First-principles data

1. Ir(CH<sub>2</sub>CHCH<sub>2</sub>)(CO)<sub>3</sub>* → Ir(CO)<sub>3</sub>* + CH<sub>2</sub>CHCH<sub>2</sub>* on Ir(111) precovered with 7.4 O atoms/nm², cell cross-section 1.61 nm^2: r2SCAN+rVV10//rev-vdW-DF2 (remark: the same calculation in rev-vdW-DF2 missed its lab check on clean surfaces' barriers; the barrier may be far too high, as the path may not begin at the reactant's lowest pose; a lower path, on which other bonds change too, may exist) E<sub>TS</sub> − E(gas-phase reactant) -1.73 eV, transition-state energy relative to that on the clean surface, both referenced to the gas phase 2.29 eV
2. GaF3(01-12) with one added GaF3 unit, reaction Ga* + F* + HNMe2(g) → Ga(NMe2)* + HF(g) at the added Ga atom (originally bonded to 6 F), 2.01 nm² cell: HSE06-D3(BJ)//r2SCAN+rVV10 (remark: not checked against measurements; a state may be metastable) energy change on ligand uptake -0.39 eV
3. surface step Si<sub>3</sub>H<sub>8</sub>* → SiH<sub>3</sub>SiH<sub>2</sub>* + SiH<sub>3</sub>* on Si-terminated tetragonal MoSi<sub>2</sub>(112) with a preadsorbed Cl coverage of 8.1 nm⁻², cell cross-section 1.24 nm^2: RPBE//rev-vdW-DF2 (remark: the surface itself rearranges; the layer rearranges into a higher form than its reference, and a lower one may exist; the layer has a lower arrangement that the search missed; may include a further rebuilding of the surface; DFT didn't follow the whole path) E<sub>a</sub>,rev (from separately adsorbed products) 2.19 eV
4. homogeneous gas-phase protolytic reaction between GaH<sub>2</sub>F and H<sub>2</sub> producing GaH<sub>3</sub> and HF: transition-state theory with Eckart tunneling on CCSD(T)//ωB97X-D3(BJ) (remark: the same calculation in ωB97M-V missed its lab check on rates; its basis overbinds saddles with such heavy atoms, so the barrier is probably too low) log₁₀[k<sub>∞</sub>(100 °C)/(cm³ molec⁻¹ s⁻¹)] -26.8, log₁₀[k<sub>∞</sub>(200 °C)/(cm³ molec⁻¹ s⁻¹)] -23.7, log₁₀[k<sub>∞</sub>(300 °C)/(cm³ molec⁻¹ s⁻¹)] -21.6, log₁₀[k<sub>∞</sub>(400 °C)/(cm³ molec⁻¹ s⁻¹)] -20.1
5. a 3-atom Mg cluster on α-cristobalite SiO2(101) with 4.9 F per nm², unreacted with the surface: r2SCAN+rVV10 (remark: this method missed its lab check; the flat form isn't level) flat-lying to heaped or upright conversion energy 0.20 eV
6. first transition state in the aqueous oxidation of the Si-H bond of Si(SiH3)(OH)2-H (a cluster model of silicon) by H2O2 with F⁻, 3 further explicit waters, etchant at 1 mol/L, its parts already together, multistep oxidation; at this point: Si-O forms and 2 H transfers: ωB97M-V/SMD//B3LYP-D4 Si-H Wiberg bond order (bond to the leaving group) 0.84, IAO-derived charge of the silicon center 1.25 e, net atomic charge of the leaving H from IAO population analysis -0.22 e, Wiberg bond index (WBI) for the incipient Si–O bond 0.10
7. V_Ge near the SiO<sub>2</sub>/Si<sub>0.5</sub>Ge<sub>0.5</sub>(001) interface with Si<sub>0.5</sub>Ge<sub>0.5</sub> coherently strained to Si, 9.0 angstroms inside the Si<sub>0.5</sub>Ge<sub>0.5</sub> from interface 2, at a site with 2 Ge and 2 Si bonds: TASK (remark: one site in one model; one charge is only metastable; the defect moves or rebonds away from this site; the same calculation in HSE06 missed its lab check) energy of the -3/-4 transition level relative to the valence-band edge of Si<sub>0.5</sub>Ge<sub>0.5</sub> 1.29 eV
8. amorphous indium-gallium oxide (3:1 In:Ga), O atom (bonded to 3 In and 1 Ga; 3.43 Å from the defect) at interstitial H (charge -1; as a hydroxyl; nearest metals In at 2.5 Å, In at 2.5 Å, In at 2.8 Å, In at 3.0 Å and In at 3.3 Å): LAK on r2SCAN geometries (remark: such values missed their lab check; a learned potential made the glass; it may ionize in a larger cell; metals trap two of the electrons, and in HSE06 such forms are almost never as stable as charge +1; includes a lasting rearrangement of the glass) ¹⁷O quadrupolar coupling constant C_Q -2.99 MHz
9. F_O in amorphous In-Zn oxide (In:Zn = 1:5), O site, d(O–Zn) = 1.93, 1.99, 2.04, 2.07 Å in the pristine structure: HSE06 (relaxed in HSE06) (remark: a learned potential made the glass; not checked against measurements; one site in one model) Fermi level, counted upwards from the conduction band minimum, at which the ion takes two electrons and parts into a neutral O vacancy and a distant ion (charge +1) 1.42 eV
10. amorphous HfO<sub>2</sub> with 6.7 OH groups/nm², Hf atom (in C4H13HfN2O; bonded to 2 N and O, and to 2 O of the surface) of the adsorbed product of the step O-Hf(NMe2)3* + H2O → O-Hf(NMe2)2(OH)* + HNMe2 (earlier: Hf(NMe2)4 binds at O-H and loses NMe2 as HNMe2), areal coverage of 0.84 per square nanometer: r2SCAN ΔSCF on r2SCAN+rVV10 geometries (remark: not checked against measurements; one small patch, and a learned potential made the glass; the product may have lower forms; less sure for a transition metal in a compound) Hf 4f7/2 binding energy shift relative to Hf bonded to 4 N in gas-phase Hf(NMe2)4 0.10 eV, ΔBE_initial(Hf 4f7/2) vs. Hf bonded to 4 N in gaseous Hf(NMe2)4 0.75 eV, final-state part of the Hf 4f7/2 CLS vs. Hf bonded to 4 N in gas-phase TDMAH -0.65 eV
11. wurtzite GaN in P63mc, As on N's site next to P on N's site, charge 0, C1 symmetry, local vibrational mode: the 2nd highest of 3, in a phonon gap: HSE06 at r2SCAN's lattice (remark: its lab check passed, but had no case like this) harmonic wavenumber 479 1/cm
12. wurtzite BeO, H<sub>i</sub> center, M<sub>tot</sub> = 1 μ_B at q = 0, M<sub>tot</sub> = 0 μ_B at q = -1: HSE06 (remark: one charge is never the lowest (negative U); such values missed their lab check) luminescence band width at 0 K for capture of an electron by the defect with charge 0 1.10 eV, luminescence band width at 0 K for capture of a hole by the defect with charge -1 1.07 eV